Compound	Space group	System	Theory	Remark	Result
the reaction AlClI2* → AlClI* + I* on Al/Co-terminated CoAl(110)	-	-	RPBE//rev-vdW-DF2	this method puts whole depositions too far uphill; an adsorbate has partly split; a bond is so stretched that an adsorbate may be little more than its pieces	reaction energy (each species adsorbed separately) -0.55 eV
MoSi2 (molybdenum silicide)	I4/mmm, tetragonal	unsupported (110) film with a thickness of 0.23 nm, made, 1 atomic layer	DFT-r2SCAN	magnetic here, unlike the bulk, perhaps spuriously	density of states at the Fermi level 0.643 states/(eV atom)
D022 Al3Ti(112) under a thin melt-quenched TiN layer	-	layer of 44 atoms per nm², mean of 2 samples, 110 Å² surface cell	PBEsol + Boltzmann transport	the same calculation in r2SCAN missed its lab check on pure metals; a learned potential made the layer; so thin a layer can crystallize, which makes the result depend on the cell	diffuseness 1 - p of electron scattering (share of drift momentum lost, 0 if specular) 0.909; added resistivity times thickness per surface of a thick film (averaged over current directions) 22.93 μΩ cm nm; added resistivity times thickness per surface of a thick film (current along [11-1]) 27.19 μΩ cm nm; added resistivity times thickness per surface of a thick film (current along [1-10]) 18.67 μΩ cm nm
bare W(110)	-	reaction Mo(CO)6 → Mo(CO)5* + CO* at a full inhibitor layer of butylphosphonic acid (bound by BuPO3H2 → PC4H10O3* + ½ H2; 5.4 per nm²), 1.48 nm² cell, gas at 10 Pa	transition-state theory on optB88-vdW//r²SCAN+rVV10	not checked against measurements; a structure isn't fully relaxed; an inhibitor lifts off the surface, over an unknown barrier; from a constrained structure, not a true saddle; includes a rearrangement of the surface; the inhibitors move aside, over an unknown barrier; with estimated vibrations	log10 of the rate constant of the reaction from the adsorbed state in s⁻¹ (250 °C) -42.5